Simulation summary

| formula | system | functional | remark | In 1s XPS binding energy shift (initial-state approximation) referenced to the mean of all In sites in the defect-free film [eV] | In 1s binding energy shift in the initial-state approximation, relative to the same atom without the defect [eV] |
|---|---|---|---|---|---|
| non-crystalline InGaZnO₄ formed by cooling at 270 kelvin per picosecond | In atom (bonded to 5 O; to 6 O without the defect; 2.66 Å from the defect) at an O vacancy holding one H (charge -1; as H on metal; the missing O was bonded to 2 In, 1 Ga and 1 Zn; nearest metals In at 1.9 Å, Ga at 1.9 Å, Zn at 2.0 Å, In at 2.7 Å and Ga at 3.6 Å) | DFT (r2SCAN) | not checked against measurements; a learned potential made the glass; it may ionize in a larger cell; metals trap two of the electrons, and in HSE06 such forms are almost never as stable as charge +1; without the cell's charged background, about 0.2 eV higher per unit of positive charge; with the core hole its sign may differ | 0.56 | 0.21 |